[r2SCAN+rVV10] Mg4In2N in #141, (110) face, thickness t = 6.2 Å: WF = 3.86 eV